Computed values

Q: What does r2SCAN+rVV10 with HSE06 band edges give for the hexagonal Yb3Si5(10-10)/hexagonal CdSe(10-10) interface (remark: this method failed a lab check: a barrier's change between two metals on one substrate)?
A: The electron barrier is -0.116 eV and the hole barrier is 1.57 eV.

Q: What does r2SCAN+rVV10 with HSE06 band edges give for a film of monoclinic GeS2(001) on antifluorite Li2O(111)?
A: The valence offset (film less substrate) is -1.76 eV and the conduction offset (film less substrate) is -4.97 eV.